Q: What does HSE06 give for Cs3H(SH)2 (C2/m)?
A: The computed VBM–CBM gap is 3.76 eV.

Q: What does HSE06 give for Na4TiSe4 (Pnma)?
A: The computed VBM–CBM gap is 3.13 eV.

Task: estimate the HSE06 result for AlSiTe3 (P-31m).
Answer: computed VBM–CBM gap 1.72 eV

Task: estimate the HSE06 result for CuAsCl (P-3m1).
Answer: computed VBM–CBM gap 0.93 eV

Q: What does r2SCAN+rVV10 give for Ba3Ca2Au2Te2 (R-3m)?
A: The computed VBM–CBM gap is 0.00 eV.

Q: What does r2SCAN+U give for Ni3MnO4 (R-3m)?
A: The computed VBM–CBM gap is 2.82 eV.

Task: estimate the r2SCAN+rVV10 result for Mg2Pt3ZnSn3 (I-4m2).
Answer: computed VBM–CBM gap 0.00 eV

Q: What does DD-r2SCANH with spin-orbit coupling give for AlRhO3 (C2/m)?
A: The computed VBM–CBM gap is 3.89 eV.